Compound  Space group  Theory  Remark  Energy of mixing from Pb5SSe4 and Pb5TeSe4 in the C2/m structure [meV/atom]
Pb₁₀TeSSe₈  No. 2  SCAN0  doubtful: it includes the strain energy of another functional's geometry  3.430